Calculated properties

According to r2SCAN+rVV10, Ga substituting for Co (next to 8 Co and 4 Pt) in Co5Pt2Pd (I4/mmm) (1 in 20) has a D(E) averaged from about 0.4 eV below to about 0.4 eV above E<sub>F</sub> of 0.841 states/eV per atom, a degree of spin polarisation around E<sub>F</sub> of -68.44 %, a cell spin magnetic moment of 42.13 μ_B and a largest local magnetic moment (spin contribution) of 2.143 μ_B.
At the GGA-PBEsol level, Si substituting for Ge in A15 Cr<sub>3</sub>Ge (1-in-8 replacement) shows a D(E) averaged from about 0.4 eV below to about 0.4 eV above E<sub>F</sub> of 0.737 states/eV per atom.
According to rVV10, Bi substituting for Te (site 2 of 4) in Mo3VTe8 (Pmm2) (1 in 16) has a D(E) averaged from about 0.4 eV below to about 0.4 eV above E<sub>F</sub> of 0.583 states/eV per atom, a degree of spin polarisation around E<sub>F</sub> of -6.93 %, a cell spin magnetic moment of 1.068 μ_B and a largest local magnetic moment (spin contribution) of 0.572 μ_B.
At the r²SCAN level, ZnSe2 (Fm-3m) shows a D(E) averaged from about 0.4 eV below to about 0.4 eV above E<sub>F</sub> of 0.582 states/eV per atom.